Simulation summary

At the r2SCAN+SOC level, ordered Ta0.25Nb0.75Pt2 (space group #71) shows a density of states N(E) averaged over approximately E_F ± 0.4 eV of 0.422 states/eV per atom.
At the WC level, Ag3AuAl2 intermetallic (space group #38) shows a density of states N(E) averaged over approximately E_F ± 0.4 eV of 0.236 states/eV per atom.
At the PBEsol level, Mn(Co) (site 2 of 9) in Ir5Co9 intermetallic (space group #156) (3.7% Mn doping) (remark: doubtful) shows a density of states N(E) averaged over approximately E_F ± 0.4 eV of 1.173 states/eV per atom, a spin polarization near the Fermi level of -11.82 %, a total magnetic moment per cell of 35.58 Bohr magnetons and a largest local spin magnetic moment μ_spin of 2.253 Bohr magnetons.
At the HISS level, C(Si)^{0} (site 1 of 6) in NbSi3C4 (space group #6) (supercell size: 32 atoms) shows a density of states N(E) averaged over approximately E_F ± 0.4 eV of 0.110 states/eV per atom.
According to HSE06, Sn(Pd)^{0} (site 1 of 3) in Pd5Sn intermetallic (space group #65) (supercell size: 36 atoms) has a density of states N(E) averaged over approximately E_F ± 0.4 eV of 0.367 states/eV per atom.
According to HISS, Ga(Sb) in Sc4CuC2Sb (space group #187) (1/4 substitution) has a density of states N(E) averaged over approximately E_F ± 0.4 eV of 0.395 states/eV per atom.
According to LDA, Fe substituting for Cr in beta-Cr2N (space group P-31m) (5.56% Fe) has a density of states N(E) averaged over approximately E_F ± 0.4 eV of 1.100 states/eV per atom, a spin polarization near the Fermi level of -0.26 %, a total magnetic moment per cell of 0.233 Bohr magnetons and a largest local spin magnetic moment μ_spin of 0.216 Bohr magnetons.
According to HSE06, V(Ge)^{0} in yttrium zinc gallium germanide Y3ZnGa3Ge2 (space group #157) (supercell size: 27 atoms) has a density of states N(E) averaged over approximately E_F ± 0.4 eV of 0.337 states/eV per atom.